Computed values

r2SCAN+rVV10 gives Tl<sub>2</sub>HfO<sub>3</sub> in Cmcm a calculated band gap of 2.32 eV.
r2SCAN+rVV10 predicts that the (110) face of ordered Ta<sub>0.75</sub>Nb<sub>0.25</sub> in Fm-3m has a work function of 4.87 eV.
r²SCAN gives BaZn<sub>2</sub>AsN in Cmcm a volume of 19.1 Å³ per atom.
r²SCAN predicts that Li<sub>4</sub>Mg<sub>2</sub>GeSi<sub>3</sub>Te<sub>4</sub>S<sub>8</sub> in P1 has a volume of 24.3 Å³ per atom.